Crystal; Space group; System; Theory; Calculated largest Eg near the Fermi energy [eV]; Calculated ε(lowest unoccupied) − ε(highest occupied) [eV]; net spin magnetic moment per cell [μB]; max. atomic spin moment ms [μB]; experiment
high-pressure clinoenstatite (MgSiO3); C2/c; C substituting for O (4-fold site), 1 in 24; DD-r²SCANH; 6.019; 6.019; 2; 0.999; undoped MgSiO3 (enstatite, Pbca): band gap = 8.8 eV (300 K, normal-incidence specular reflectance)